Calculations on wurtzite GaN with B on 8.33% of the cation sites ((0001) film at -3% biaxial strain, one quasi-random Ga44B4N48 cell, uniform polarization reversal through the layered hexagonal structure) with LDA yield a spontaneous polarization (half the charge switched along c) of 154.0 μC/cm².

With r2SCAN on r2SCAN+rVV10 geometries, we obtain for a surface Al atom (bonded to 3 O, and to C of the adsorbate; 0.7 Å above the adsorbate-free surface's top heavy atom) beside reacted SiMe3(OMe) (split into C3H9OSi (on Al and O) and CH3 (on Al)) on bare α-Al2O3(0001) (coverage 0.73 per nm²) (remark: other products may be lower) a Bader charge of Al (ground state) of 2.43 e and a Bader charge of Al (with the core hole, counting its charge) of 2.77 e.

With RPBE ΔSCF on r2SCAN+rVV10 geometries, we obtain for a surface Ru atom (bonded to 6 Al and 4 Ru, and to Cl of the adsorbate; 0.1 Å above the adsorbate-free surface's top heavy atom; one of 2 alike) beside intact adsorbed SiCl4 on bare RuAl(110) (coverage 1.00 per nm²) (remark: its lab check passed, but had no case like this; at best metastable, as a reacted form is lower) a core-level Ru 3d5/2 binding-energy shift (relative to the substrate's own line) of -0.02 eV.

Calculations on an O vacancy in amorphous In-Ga-Zn oxide (In:Ga:Zn = 2:3:1) (174-atom sample no. 1) with HSE06 (relaxed in HSE06) + transition-state theory with r2SCAN prefactors (remark: a learned potential made the glass; not checked against measurements) yield a log10 of the defect's diffusivity in cm²/s (charge +2, at 100 °C) of -23.8, a log10 of the defect's diffusivity in cm²/s (charge +2, at 200 °C) of -18.9, a log10 of the defect's diffusivity in cm²/s (charge +2, at 300 °C) of -15.7 and a log10 of the defect's diffusivity in cm²/s (charge +2, at 400 °C) of -13.6.

With rev-vdW-DF2, we obtain for CH3C(CH2)N adsorbed on Co/Si-terminated CoSi(100) a shortest bond from adsorbate C to surface Co of 2.06 Å, a shortest bond from adsorbate N to surface Si of 1.77 Å, a shortest bond from adsorbate N to surface Co of 1.99 Å, a longest C-H bond length within the adsorbate of 1.11 Å, a C-C bond length within the adsorbate of 1.49 Å and a C-N bond length within the adsorbate of 1.31 Å.

Calculations on S on N's site in BN (F-43m) (with the pure elements as reservoirs) with r2SCAN with HSE06 band edges (remark: not converged with the cell's size; not checked against measurements) yield a formation energy with Fermi level in mid gap of 6.01 eV and a most stable charge with Fermi level in mid gap of 1 e.

Calculations on the gas-phase reaction PdCp(allyl) + H2O → PdCp(OH) + propene with PBE0-D3(BJ) yield a magnitude of the transition state's imaginary frequency of 1255 cm-1, a O-H distance in the transition state (breaking bond) of 1.267 Å, a Pd-C distance in the transition state (breaking bond) of 3.281 Å, a C-H distance in the transition state (forming bond) of 1.333 Å and a Pd-O distance in the transition state (forming bond) of 2.049 Å.

Calculations on the gas-phase dissociation PHCl2 → PCl2 + H with PBE0-D3(BJ)//ωB97X-D3(BJ) (remark: not checked against measurements) yield a bond dissociation energy at 0 K of 2.90 eV.

With r2SCAN+rVV10//rev-vdW-DF2, we obtain for Co(CH3C(CH2)CH3)(tmeda)Cl adsorbed on Al/Co-terminated CoAl(110) (tmeda: tetramethylethylenediamine) (remark: the same calculation in rev-vdW-DF2 missed its lab check; a bond is so stretched that an adsorbate may be little more than its pieces; the energy of spin polarization is rev-vdW-DF2's; the slab's lower magnetic state isn't used) a formation energy (against Co(s), CH4(g), NH3(g), HCl(g) and H2(g)) of 7.76 eV.

With rev-vdW-DF2, we obtain for Mo(NO)(ads) → Mo(ads) + NO(ads) on Mo(321) (remark: this method missed its lab check; a ligand is bound by another atom than usual) an activation barrier from the adsorbed reactant of 0.61 eV.

With ωB97M-V//ωB97X-D3(BJ), we obtain for gaseous CuCp2 (name: bis(cyclopentadienyl)copper) a change in the anion's energy on relaxing from the neutral's geometry (the anion is rearranged) of -0.55 eV.

With HISS + transition-state theory with r2SCAN prefactors, we obtain for an O vacancy holding two H in amorphous In-Ga-Zn oxide (In:Ga:Zn = 1:2:1) (mean over sites) (remark: a learned potential made the glass; not checked against measurements) a log10 of the lowest-barrier hop's rate per second (charge 0, from two H on metals to one H on metal and a hydroxyl, at 100 °C) of -4.1, a log10 of the lowest-barrier hop's rate per second (charge 0, from two H on metals to one H on metal and a hydroxyl, at 250 °C) of 0.7 and a log10 of the lowest-barrier hop's rate per second (charge 0, from two H on metals to one H on metal and a hydroxyl, at 400 °C) of 3.4.